DFT results

Compound & System & Theory & Shortest O-H···O hydrogen bond length, from surface H to acceptor O [Å] & Largest change in C-O bond length on adsorption [Å] & Largest change in Si-C bond length on adsorption [Å] & Largest change in Si-O bond length on adsorption [Å] \\
\hline
SiHMe(OEt)2 adsorbed on α-cristobalite SiO2(101) with 4.9 single silanols per nm² & coverage 0.61 per nm², intact & r²SCAN+rVV10 & 1.76 & 0.021 & -0.013 & 0.012 \\